LDA run on VNb3N4 (P-6m2) (remark: doubtful: it includes the strain energy of another functional's geometry) finished: ΔH_f = -1.53 eV per atom